Computed values

With DFT (r2SCAN), we obtain for Sc4CoPd2 (R-3m) a Sc 3d PDOS per atom integrated over occupied states of 1.8, a centre of gravity of the occupied Sc 3d states with respect to the Fermi energy of -1.89 eV, a Co 3d PDOS per atom integrated over occupied states of 7.9, a centre of gravity of the occupied Co 3d states with respect to the Fermi energy of -1.79 eV, a Pd 4d PDOS per atom integrated over occupied states of 9.2 and a centre of gravity of the occupied Pd 4d states with respect to the Fermi energy of -3.95 eV.